Simulation summary

With r2SCAN with independent particles and r2SCAN's gap, at 589 nm, we obtain for KVMoO₆ in Pnma (gap: own, wavelength: 589, thickness: 500) a refractive index n at 589 nm (below the direct band gap) of 2.28 and a Δn at 589 nm (for hν < direct Eg) of 0.138.